{"formula": "ordered Sn₀.₅Ge₀.₅Si₂N₄", "sg": "Pm", "xc": "PBE", "calculated maximum gap around the Fermi energy [eV]": 2.587, "calculated E_LUMO − E_HOMO [eV]": 2.587}
{"formula": "Pb₃Se₂Te", "sg": "C2/m", "xc": "r2SCAN", "calculated maximum gap around the Fermi energy [eV]": 0.723, "calculated E_LUMO − E_HOMO [eV]": 0.723}
{"formula": "ordered CdAs₀.₅P₁.₅", "sg": "C2", "case": "neutral vacant Cd site (Va_Cd), 24 atoms per supercell", "xc": "PBEsol", "calculated maximum gap around the Fermi energy [eV]": 0.660, "calculated E_LUMO − E_HOMO [eV]": 0.000}
{"formula": "Mg3CdZn4O8", "sg": "Pm", "xc": "LDA", "calculated maximum gap around the Fermi energy [eV]": 1.209, "calculated E_LUMO − E_HOMO [eV]": 1.209}